Compound	System	Functional	Remark	Electron work function [eV]
SnReS4	sheet	PBEsol	-	5.5
In2 Se4 Sn1	atomically thin sheet	PBEsol	-	5.3
In1 Sb1 Te3	atomically thin sheet	PBE	-	5.2
Hf2 Mo1 S8 Sn1	atomically thin sheet	PBEsol	-	5.9
VTe2	sheet, on the lattice of CrTe2	PBEsol	-	4.7
Br1 P1 V1	atomically thin sheet, -1% in-plane biaxial strain	r2SCAN	doubtful	4.1
S1 Se2 Sn2 Te1	atomically thin sheet	PBE+D3(BJ)	doubtful	5.1
Hf1 Ta1 Te4	atomically thin sheet, +2% in-plane biaxial strain	PBE	-	4.5
Cl5 Sn1	atomically thin sheet	PBEsol	-	6.9
Nb1 S2 Se2 W1	atomically thin sheet, +1.5% in-plane biaxial strain	PBEsol	doubtful	5.8
P1 S3 Ti1	atomically thin sheet	LDA	doubtful	4.4
TiSnS2Se2	sheet, +4.5% biaxial strain in its plane	PBE	-	6.1
Co1 I2 Pd5	atomically thin sheet	r2SCAN	-	4.7
Al1 Se2 Te2 V1	atomically thin sheet	PBEsol	doubtful	5.2
Re1 S4 W1	atomically thin sheet	r2SCAN	-	4.4
Hf1 S2 Se2 V1	atomically thin sheet, +0.5% in-plane biaxial strain	PBE	-	5.6
Hf1 S2 Sn1 Te2	atomically thin sheet, ΔL/L_0 = +3% along the in-plane direction orthogonal to a shortest lattice vector, other dimensions clamped	PBE	doubtful	5.4
Mo1 Nb1 Se4	atomically thin sheet	PBE	-	5.5
Mn1 P1 S3	atomically thin sheet	WC	not the ground state	5.1
Nb1 O2	atomically thin sheet, uniaxial Δa/a_0 = +1.6%, with a the shortest lattice vector	r2SCAN	doubtful: the cells may differ in a second way, such as a distortion that only some of them made, so their differences needn't come from the stated change	7.2
Co1 Mn1 Se1 Te1	atomically thin sheet	revPBE	doubtful	4.0
Hf1 Sn2 Te8 Zr1	atomically thin sheet	PBE	-	5.0
Cl1 Zr1	atomically thin sheet	r2SCAN	-	3.7
Nb1 Se2	atomically thin sheet, +1.2% in-plane biaxial strain	PBE	-	5.6
NiO	sheet	PBEsol	-	5.0
Nb1 S1 Se1	atomically thin sheet, ΔL/L_0 = +4.5% along the in-plane direction orthogonal to a shortest lattice vector, other dimensions clamped	PBEsol	doubtful	5.8
Hf1 S2 Se2 Sn1	atomically thin sheet	PBE	doubtful	6.0
Cu1 Ni1 O4	atomically thin sheet	LDA	doubtful	8.0
Mo1 Re1 S4	atomically thin sheet	LDA	-	4.7
TaSe2	sheet	PBEsol	-	5.4
S4 Ta1 W1	atomically thin sheet	PBE	-	5.8
Fe2PCl	sheet, +1% uniaxial strain along a shortest lattice vector	PBE	doubtful: the cells may differ in a second way, such as a distortion that only some of them made, so their differences needn't come from the stated change	5.5